Computed values

Task: estimate the optB86b-vdW result for a 5-layer stack of BN in Ab Bc Ab Bc Ab stacking (sites lettered from the bottom, anions in capitals) (remark: not checked against measurements).
Answer: lattice parameter fixed to that of the isolated monolayer 2.510 angstrom, interlayer binding energy per interface 25.54 meV/Å^2, electrostatic potential step Δφ across the slab (vacuum above minus below) 0.0 mV and out-of-plane 2D polarization (positive upward) 0.000 pC/m